Calculated properties

r2SCAN meta-GGA run on amorphous Ga-Zn oxide (Ga:Zn = 1:1), Ga atom (bonded to 4 O; 3.81 Å from the defect) at interstitial H (charge +1; as a hydroxyl; nearest metals Ga at 2.4 Å, Zn at 2.5 Å, Ga at 2.6 Å, Zn at 3.1 Å and Zn at 3.1 Å) (remark: such values missed their lab check; a learned potential made the glass; includes a lasting rearrangement of the glass) finished: NQCC C_Q for Ga-71 = 17.2 MHz, quadrupolar asymmetry parameter η_Q = 0.52
LAK on r2SCAN geometries run on amorphous indium gallium zinc oxide with an atomic ratio of In:Ga:Zn = 1:4:1, Ga atom (bonded to 4 O; 3.04 Å from the defect) at interstitial H (charge +1; as a hydroxyl; nearest metals Ga at 2.4 Å, In at 2.7 Å, Ga at 3.0 Å, Zn at 3.1 Å and Ga at 3.4 Å) (remark: such values missed their lab check; a learned potential made the glass) finished: NQCC C_Q for Ga-71 = -16.2 MHz
r2SCAN meta-GGA run on amorphous In-Ga-Zn oxide (In:Ga:Zn = 1:1:4), Ga atom (bonded to 4 O; 3.92 Å from the defect) at interstitial H (charge -1; as H on metal; nearest metals Zn at 1.6 Å, Zn at 1.7 Å, Ga at 3.0 Å, Ga at 3.1 Å and Zn at 3.6 Å) (remark: such values missed their lab check; a learned potential made the glass; usually not the lowest form at this charge) finished: NQCC C_Q for Ga-71 = 12.5 MHz, quadrupolar asymmetry parameter η_Q = 0.46
LAK on r2SCAN geometries run on amorphous indium gallium oxide with an atomic In:Ga ratio of 1:2, Ga atom (bonded to 4 O; 1.79 Å from the defect) at an O vacancy (charge +2; the missing O was bonded to 1 In and 3 Ga; nearest metals Ga at 1.8 Å, Ga at 2.3 Å, In at 2.8 Å, Ga at 3.2 Å and Ga at 3.5 Å) (remark: such values missed their lab check; a learned potential made the glass) finished: NQCC C_Q for Ga-71 = 17.1 MHz
HSE06 on r2SCAN geometries run on amorphous indium gallium zinc oxide with an atomic ratio of In:Ga:Zn = 2:1:3, Ga atom (bonded to 4 O at 1.81 to 1.89 Å), quenched structure 4, no defects (remark: such values missed their lab check; a learned potential made the glass) finished: NQCC C_Q for Ga-71 = 15.9 MHz
LAK on r2SCAN geometries run on amorphous In-Ga oxide (In:Ga = 2:1), Ga atom (bonded to 4 O; 3.32 Å from the defect) at two interstitial H from a split H2 (charge 0; as one H on metal and a hydroxyl; the metals nearest to either H are In at 1.7 Å, Ga at 2.5 Å, In at 2.7 Å, In at 2.8 Å and In at 3.0 Å) (remark: such values missed their lab check; a learned potential made the glass) finished: NQCC C_Q for Ga-71 = 25.2 MHz
r2SCAN meta-GGA run on amorphous indium gallium zinc oxide with an atomic ratio of In:Ga:Zn = 3:2:1, Ga atom (bonded to 4 O; 3.16 Å from the defect) at interstitial H (charge +1; as a hydroxyl; nearest metals Zn at 2.4 Å, In at 2.6 Å, Zn at 2.8 Å, Ga at 3.2 Å and Ga at 3.4 Å) (remark: such values missed their lab check; a learned potential made the glass) finished: NQCC C_Q for Ga-71 = 14.9 MHz, quadrupolar asymmetry parameter η_Q = 0.42
r2SCAN meta-GGA run on amorphous indium gallium zinc oxide with an atomic ratio of In:Ga:Zn = 2:3:1, Ga atom (bonded to 5 O; 3.92 Å from the defect) at an O vacancy (charge 0; the missing O was bonded to 1 In and 2 Ga; nearest metals Ga at 1.5 Å, In at 1.9 Å, Ga at 2.4 Å, Ga at 3.3 Å and Ga at 3.7 Å) (remark: such values missed their lab check; a learned potential made the glass) finished: NQCC C_Q for Ga-71 = -36.0 MHz, quadrupolar asymmetry parameter η_Q = 0.45
HSE06 on r2SCAN geometries run on amorphous indium gallium oxide with an atomic In:Ga ratio of 1:1, Ga atom (bonded to 4 O at 1.83 to 1.92 Å) (the lower in coupling of 2 such), quenched structure 7, no defects (remark: such values missed their lab check; a learned potential made the glass) finished: NQCC C_Q for Ga-71 = 16.7 MHz
r2SCAN meta-GGA run on amorphous gallium zinc oxide with an atomic Ga:Zn ratio of 5:1, Ga atom (bonded to 4 O; 3.27 Å from the defect) at interstitial H (charge -1; as H on metal; nearest metals Zn at 1.7 Å, Ga at 1.7 Å, Ga at 2.6 Å, Ga at 2.6 Å and Ga at 3.3 Å) (remark: such values missed their lab check; a learned potential made the glass; usually not the lowest form at this charge; the sign means little, as η is near 1) finished: NQCC C_Q for Ga-71 = -12.2 MHz, quadrupolar asymmetry parameter η_Q = 0.99
HSE06 on r2SCAN geometries run on amorphous In-Ga oxide (In:Ga = 1:5), Ga atom (bonded to 5 O at 1.87 to 2.13 Å), defect-free, quenched sample 5 (remark: such values missed their lab check; a learned potential made the glass) finished: NQCC C_Q for Ga-71 = -12.1 MHz
LAK on r2SCAN geometries run on a-InGaZnO4 cooled at a rate of 3 × 10¹² K/s, Ga atom (bonded to 4 O; 3.19 Å from the defect) at an O vacancy holding one H (charge -1; as H on metal; the missing O was bonded to 1 In, 1 Ga and 1 Zn; nearest metals Ga at 1.6 Å, In at 1.9 Å, Zn at 1.9 Å, Ga at 3.2 Å and In at 3.5 Å) (remark: such values missed their lab check; a learned potential made the glass; metals trap two of the electrons, and in HSE06 such forms are almost never as stable as charge +1; includes a lasting rearrangement of the glass) finished: NQCC C_Q for Ga-71 = 16.0 MHz
r2SCAN meta-GGA run on amorphous indium gallium zinc oxide with an atomic ratio of In:Ga:Zn = 1:1:2, Ga atom (bonded to 4 O; 2.69 Å from the defect) at interstitial H (charge -1; as a hydroxyl; nearest metals Zn at 2.5 Å, Ga at 2.5 Å, Zn at 2.6 Å, Ga at 2.7 Å and Zn at 2.8 Å) (remark: such values missed their lab check; a learned potential made the glass; metals trap two of the electrons, and in HSE06 such forms are almost never as stable as charge +1; includes a lasting rearrangement of the glass) finished: NQCC C_Q for Ga-71 = 22.1 MHz, quadrupolar asymmetry parameter η_Q = 0.70
r2SCAN meta-GGA run on amorphous gallium zinc oxide with an atomic Ga:Zn ratio of 2:1, Ga atom (bonded to 4 O; 3.59 Å from the defect) at interstitial H (charge -1; as a hydroxyl; nearest metals Ga at 2.4 Å, Zn at 2.7 Å, Ga at 2.7 Å, Ga at 3.0 Å and Zn at 3.1 Å) (remark: such values missed their lab check; a learned potential made the glass; metals trap two of the electrons) finished: NQCC C_Q for Ga-71 = 11.4 MHz, quadrupolar asymmetry parameter η_Q = 0.78
HSE06 on r2SCAN geometries run on a-Ga2O3, Ga atom (bonded to 4 O at 1.83 to 1.91 Å) (the lower in coupling of 2 such), quenched structure 5, no defects (remark: such values missed their lab check; a learned potential made the glass) finished: NQCC C_Q for Ga-71 = -29.1 MHz
LAK on r2SCAN geometries run on amorphous In-Ga-Zn oxide (In:Ga:Zn = 1:2:1), Ga atom (bonded to 4 O; 3.21 Å from the defect) at an O vacancy holding two H (charge +2; as one H on metal and a hydroxyl; the missing O was bonded to 2 In, 1 Ga and 1 Zn; nearest metals Zn at 2.0 Å, In at 2.2 Å, In at 2.3 Å, Ga at 2.5 Å and In at 3.4 Å) (remark: such values missed their lab check; a learned potential made the glass) finished: NQCC C_Q for Ga-71 = 13.7 MHz
HSE06 on r2SCAN geometries run on amorphous gallium zinc oxide with an atomic Ga:Zn ratio of 1:5, Ga atom (bonded to 4 O; 3.03 Å from the defect) at interstitial H (charge -1; as a hydroxyl; nearest metals Zn at 2.5 Å, Zn at 2.5 Å, Zn at 2.6 Å, Zn at 2.6 Å and Zn at 2.9 Å) (remark: such values missed their lab check; a learned potential made the glass; it may ionize in a larger cell; metals trap two of the electrons, and in HSE06 such forms are almost never as stable as charge +1; includes a lasting rearrangement of the glass) finished: NQCC C_Q for Ga-71 = -16.8 MHz
HSE06 on r2SCAN geometries run on amorphous In-Ga oxide (In:Ga = 3:1), Ga atom (with a share of the trapped electrons; neighbours O at 1.84, 1.94 and 1.95 Å; nearest metal Ga at 2.56 Å; 1.67 Å from the defect) at an O vacancy (charge 0; the missing O was bonded to 2 In and 2 Ga; nearest metals Ga at 1.5 Å, Ga at 1.7 Å, In at 2.5 Å, In at 2.7 Å and In at 3.6 Å) (remark: such values missed their lab check; a learned potential made the glass) finished: NQCC C_Q for Ga-71 = -20.0 MHz, quadrupolar asymmetry parameter η_Q = 0.74
HSE06 on r2SCAN geometries run on amorphous indium gallium zinc oxide with an atomic ratio of In:Ga:Zn = 10:1:1, Ga atom (with a share of the trapped electrons; neighbours O at 1.84, 1.88 and 1.91 Å; nearest metal In at 2.86 Å; 1.61 Å from the defect) at an O vacancy with one H 2.7 Å away (charge -1; as H on metal; the missing O was bonded to 3 In; the metals nearest to the vacant site are Ga at 1.6 Å, In at 2.1 Å, In at 2.1 Å, In at 2.2 Å and In at 3.9 Å) (remark: such values missed their lab check; a learned potential made the glass; it may ionize in a larger cell; metals trap two of the electrons, and in HSE06 such forms are almost never as stable as charge +1; the sign means little, as η is near 1) finished: NQCC C_Q for Ga-71 = -13.1 MHz, quadrupolar asymmetry parameter η_Q = 0.90